compound  system  method  remark  rise of the departing fragment at 238 fs [Å]
reconstructed bare monoclinic HfO2(001) with O then replaced by 2 Cl at 2.8 per nm²  recoil ejection of HfCl from the surface, outward normal recoil of the entire HfCl group, E = 12.06 eV (3 Hf-O + 1 Hf-Cl bonds to the substrate, Hf depth 2.27 Å from the topmost atom), 1.06 nm² lateral cell, 0 K, 1 trajectory, ejected fragment = kicked atoms + ligands carried along − any that split off  r2SCAN molecular dynamics  may be off, as the trajectory didn't conserve energy well  3.50